First-principles data

Q: What does ωB97M-V//ωB97X-D3(BJ) give for gaseous Mn(CF3)(CO)4⁺ (doublet, cation of: tetracarbonyl(trifluoromethyl)manganese) (remark: a ground state's spin is unsure)?
A: The Eel(quartet) − Eel(doublet) is 0.01 eV and the electronic energy of the sextet relative to the doublet is 0.01 eV.

Task: estimate the ωB97M-V//ωB97X-D3(BJ) result for gaseous CrCp(CO)(NO)⁺ (doublet, cation of: carbonyl(cyclopentadienyl)(nitrosyl)chromium) (remark: the quartet is spin-contaminated, so the true gap may differ much; a ground state's spin is unsure; spin-contaminated).
Answer: Eel(quartet) − Eel(doublet) 0.01 eV